Simulation summary

According to HSE06 hybrid DFT, a neutral Hf vacancy in VHfNbC3 [P3m1, no. 156] (24-atom supercell) has a density of states N(E) averaged over approximately EF ± 0.4 eV of 0.269 states/eV per atom.
According to DFT (PBEsol), Ga substituting for Al (5-fold site) in La2Ag2Al3 [C2/m] (1 in 12) has a substitutional energy of -0.25 eV.
At the mBEEF level, the (010) surface plane of Be2ZnTe3 [Cc, no. 9] (18.3 Å thick layer) shows an ionization potential of 5.61 eV.
According to v2-sregTM, Ru substituting for Sn in L12 Pt3Sn [Pm-3m] (1 in 8) (remark: doubtful) has a net μ_spin per cell of 0.768 Bohr magnetons.
At the DFT (PBEsol) level, substitutional Ge on the Sn site in Ca6Sn2NF [I4/mmm, no. 139] (sublattice concentration 1/6) shows a theoretical highest occupied to lowest unoccupied eigenvalue gap of 0.062 eV.
According to DFT (PBEsol), the (110) surface of Fe2CoPt2Ni [P4mm] (7.5 Å film) (remark: doubtful) has a spin polarization P close to the Fermi level of -58.14 %.
According to HSE06 hybrid DFT, a neutral As vacancy in Fr3Cu3As2 [R-3m, no. 166] (32-atom host supercell, chemical potentials taken from the elemental phases) (remark: doubtful: it includes the strain energy of another functional's geometry) has a formation energy E_f of 3.12 eV.
According to HSE06+D3(BJ), V3O7 (trivanadium heptoxide) [Pmmn, no. 59] has a theoretical widest band gap in the vicinity of the Fermi level of 1.421 eV, a theoretical highest occupied to lowest unoccupied eigenvalue gap of 1.385 eV and a largest local spin magnetic moment μ_spin of 0.745 Bohr magnetons.
At the HSE06 hybrid DFT level, TaNbNi2Si2 [Pmn21, no. 31] shows a bulk modulus K of 232 GPa.
According to r²SCAN+D3(BJ)-ATM, a neutral Se vacancy (site 2 of 3) in Cd2HgSe3 [P21, no. 4] (24-atom host supercell, chemical potentials taken from the elemental phases) (remark: doubtful: it includes the strain energy of another functional's geometry) has a formation energy E_f of 1.97 eV.
At the r2SCAN meta-GGA level, a slab cut parallel to the (100) plane of CrCo5 (around 7 Å thick, {110} surface in the parent cubic setting, substitutional Mn on the outermost Co sites) (remark: doubtful) shows a density of states N(E) averaged over approximately EF ± 0.2 eV of 0.721 states/eV per atom, a spin polarization P close to the Fermi level of -40.11 % and a largest local spin magnetic moment μ_spin of 3.775 Bohr magnetons.
According to r2SCAN meta-GGA, a neutral Sc vacancy (4-fold site) in Sc4S3 [Cmmm, no. 65] (28-atom supercell) has an average outward displacement of the defect's nearest neighbors of -0.029 Å and a max. displacement of host atoms of 0.060 Å.